Computed values

With DFT (PBEsol), we obtain for a Ga-for-Pb substitution (GaPb) (8-fold site) in O3 Pb1 Zr1 [Pbam, #55] (1 out of 8) a net spin magnetic moment per cell of 1 μ_B and a largest single-site spin moment (m_max) of 0.180 μ_B.
With optB88-vdW, we obtain for Au3 In1(0 0 1) [Pmmn, #59] (10.3 Å thick film) (remark: doubtful: it includes the strain energy of another functional's geometry) a surface formation energy of 0.72 J m⁻².